Simulation summary

* ZnAu2La (space group Pnma): r²SCAN heat of formation -0.71 eV/atom
* ZnY6S5 (space group C2/m): r²SCAN CIELAB lightness L* 74, a* (CIELAB colour) 0.00, CIE 1976 b* coordinate 14, C* 14
* PuTb2Ca3N6 (space group C2/m): r2SCAN shifted to the HSE06 gap (remark: 4f levels left out) calculated energy difference ΔE (absorption onset minus band gap) 0.36 eV, E_onset (direct absorption, α = 10/μm) 2.04 eV, 589 nm absorption coefficient due to k-conserving transitions 15 per μm, photovoltaic efficiency limit of a 0.5 μm film from direct optical transitions 21.0 %
* ScLiO2 (space group I41/amd): r²SCAN band gap Eg neglecting spin-orbit coupling (r2SCAN) 4.52 eV
* Al4Au8La (space group I4/mmm): r²SCAN plasma frequency ωp 4.89 eV, rms electron group velocity at EF 6.68 ×10⁵ m/s, λ × ρ0 14.9 ×10⁻¹⁶ Ω m², minimum unscreened plasma frequency 4.46 eV, maximum plasma frequency 5.64 eV, resistivity–mean free path product along the best axis 11.6 ×10⁻¹⁶ Ω m²
* NbCa3As3O (space group Pnma): r²SCAN mean Bader effective charge QB of Ca 1.49 e, mean Bader effective charge QB of Nb 1.63 e, mean Bader effective charge QB of As -1.59 e, mean Bader effective charge QB of O -1.33 e
* Tc3Ir (space group P63/mmc): r²SCAN PDOS(EF) of technetium 4d orbitals per eV per atom of Tc 0.88, PDOS(EF) of iridium 5d orbitals per eV per atom of Ir 0.75
* AgCu5Sc6 (space group Cmmm): r²SCAN Sc 3d orbital occupancy per atom 1.9, barycentre of the filled part of the Sc 3d band referenced to the Fermi energy -1.86 eV, Cu 3d orbital occupancy per atom 9.7, barycentre of the filled part of the Cu 3d band referenced to the Fermi energy -3.32 eV, Ag 4d orbital occupancy per atom 9.7, barycentre of the filled part of the Ag 4d band referenced to the Fermi energy -5.67 eV
* C10H13N3O3 (space group P21): r2SCAN+rVV10 calculated VBM–CBM gap 1.83 eV
* InPO4 (space group I41/amd): r²SCAN energy offset between the first and second valence bands 0.05 eV
* Pt4RuTa5 (space group P4/mmm): r²SCAN Ta 5d orbital occupancy per atom 4.0, barycentre of the filled part of the Ta 5d band referenced to the Fermi energy -2.76 eV, Ru 4d orbital occupancy per atom 7.3, barycentre of the filled part of the Ru 4d band referenced to the Fermi energy -2.70 eV, Pt 5d orbital occupancy per atom 8.8, barycentre of the filled part of the Pt 5d band referenced to the Fermi energy -4.39 eV
* C15H11NO2 (space group P21): r2SCAN+rVV10 Vzz(N) -7.63 ×10²¹ V/m², N-site field-gradient asymmetry parameter 0.13, N quadrupolar coupling magnitude 3.77 MHz, highest pure quadrupole resonance frequency of nitrogen 2.96 MHz
* ZnRu2Si (space group Cmcm): r²SCAN Ru 4d orbital occupancy per atom 7.7, barycentre of the filled part of the Ru 4d band referenced to the Fermi energy -2.41 eV, Zn 3d orbital occupancy per atom 9.9, barycentre of the filled part of the Zn 3d band referenced to the Fermi energy -7.23 eV, Si 3p orbital occupancy per atom 2.7, barycentre of the filled part of the Si 3p band referenced to the Fermi energy -4.44 eV
* SnAg2LaGe (space group I4mm): r²SCAN PDOS(EF) of lanthanum 5d orbitals per eV per atom of La 0.43, PDOS(EF) of lanthanum 4f orbitals per eV per atom of La 0.080, PDOS(EF) of silver 4d orbitals per eV per atom of Ag 0.044, PDOS(EF) of tin 5s orbitals per eV per atom of Sn 0.020, PDOS(EF) of tin 5p orbitals per eV per atom of Sn 0.28, PDOS(EF) of germanium 4s orbitals per eV per atom of Ge 0.018
* AuYLa2 (space group P4mm): r²SCAN shortest Y–Au bond length 3.04 Å, shortest La–Au bond length 3.33 Å, shortest La–Y bond length 3.61 Å
* Ga4HfSc (space group Immm): r²SCAN PDOS(EF) of scandium 3d orbitals per eV per atom of Sc 0.49, PDOS(EF) of hafnium 5d orbitals per eV per atom of Hf 0.44, PDOS(EF) of gallium 4s orbitals per eV per atom of Ga 0.038, PDOS(EF) of gallium 4p orbitals per eV per atom of Ga 0.12
* Zn2Ni4Ti3 (space group P-3m1): r²SCAN heat of formation -0.36 eV/atom
* PtNi2Hf5 (space group Ibam): r²SCAN DOS at EF with SOC 0.95 per eV per atom, cohesive energy with SOC 6.08 eV/atom
* Rb3O2F5 (space group Cc): HSE06 calculated minimum direct band gap 2.91 eV
* CaBeSi2O6 (space group C2/c): r²SCAN mean Bader effective charge QB of Ca 1.63 e, mean Bader effective charge QB of Be 1.77 e, mean Bader effective charge QB of Si 3.34 e, mean Bader effective charge QB of O -1.68 e
* CuBaTeF (space group P4/nmm): r²SCAN theoretical density 6.27 g/cm^3
* SmNiIn (space group P-62m): r²SCAN Vzz(In) -2.63 ×10²¹ V/m², In-site field-gradient asymmetry parameter 0.18, In quadrupolar coupling magnitude 49.1 MHz, highest pure quadrupole resonance frequency of indium 8.16 MHz
* Sc2ZnAl3 (space group P63/mmc): r²SCAN dNN(Al–Al) 2.62 Å, shortest Zn–Al bond length 2.65 Å, dNN(Sc–Sc) 3.08 Å
* Mg5SrP4 (space group P-3m1): r²SCAN effective mass of electrons 0.48 m0